amorphous HfO2 surface at a coverage of 6.7 F atoms per nm², Cl atom (bonded to Cl) of intact adsorbed Cl2, adsorption density 0.84 nm⁻² | r²SCAN on r²SCAN+rVV10 geometries (remark: one small patch, and a learned potential made the glass; the surface is metastable, as it has a lower form; less sure, as electrons probably drifted into a level that the hole pulls down) | atoms-in-molecules (AIM) charge on Cl with the core vacancy present and its charge counted: 0.34 e | Bader electrons gained by the adsorbate upon core-hole creation (overestimates the charge transfer): 0.54
clean W(110), Cl atom (bonded to 3 W of the surface) of the adsorbed product of the step SiCl4 → SiCl3* + Cl*, adsorption density 0.88 nm⁻² | r²SCAN on r²SCAN+rVV10 geometries (remark: the product may have lower forms) | ground-state q_Bader(Cl): -0.63 e | atoms-in-molecules (AIM) charge on Cl with the core vacancy present and its charge counted: -0.12 e | Bader electrons gained by the adsorbate upon core-hole creation (overestimates the charge transfer): 0.54
diniobium nitride (P-31m), Cl interstitial, lowest-energy site, Cl kicks out N and occupies its site, Cl coordinated by 6 Nb and 1 N, host N displaced off-lattice | r²SCAN | Bader charge on Cl: -1.14 e | Cl Bader volume: 14.3 Å³
additional Cl atom in a-Ta50C25N25, in one cell, at the most stable site, with nearby atoms Ta 2.40, Ta 2.44, C 2.56, Ta 2.63, C 2.75 Å away | r²SCAN (remark: a most stable site has a host atom moved to another place, and a lower one may have been missed; a learned potential made the glass) | Bader charge on Cl: -0.72 e | est. partial vol. of Cl: 9.7 Å³ | max. displacement u_max of the host atoms (reached by C): 2.76 angstrom
bare, unpassivated (100) TiN, Cl atom (bonded to In, and to Ti of the surface; one of 3 alike) of intact adsorbed InCl3, adsorption density 0.86 nm⁻² | r²SCAN on r²SCAN+rVV10 geometries (remark: partly dissociated, with a bond stretched by over 18%) | ground-state q_Bader(Cl): -0.72 e | atoms-in-molecules (AIM) charge on Cl with the core vacancy present and its charge counted: -0.04 e | Bader electrons gained by the adsorbate upon core-hole creation (overestimates the charge transfer): 0.36 | spread of initial-state Cl 2p3/2 binding-energy shifts over like sites (maximum minus minimum): 0.06 eV
bare monoclinic ZrO2(-111), Cl atom (bonded to Cl) of intact adsorbed Cl2, coverage 0.75 per nm² | r²SCAN on r²SCAN+rVV10 geometries (remark: at best metastable, as a reacted form is lower) | ground-state q_Bader(Cl): -0.09 e
clean Ta(110), Cl atom (in BCl2; bonded to B, and to 3 Ta of the surface) of the adsorbed product of the step BCl3 → BCl2* + Cl*, adsorption density 0.81 nm⁻² | r²SCAN on r²SCAN+rVV10 geometries (remark: the product may have lower forms) | ground-state q_Bader(Cl): -0.73 e | atoms-in-molecules (AIM) charge on Cl with the core vacancy present and its charge counted: -0.20 e | Bader electrons gained by the adsorbate upon core-hole creation (overestimates the charge transfer): 0.62
clean Cu(111), Cl atom (bonded to C, and to Cu of the surface) of intact adsorbed CH3Cl, adsorption density 1.14 nm⁻² | r²SCAN on r²SCAN+rVV10 geometries | ground-state q_Bader(Cl): -0.29 e | atoms-in-molecules (AIM) charge on Cl with the core vacancy present and its charge counted: 0.15 e | Bader electrons gained by the adsorbate upon core-hole creation (overestimates the charge transfer): 0.51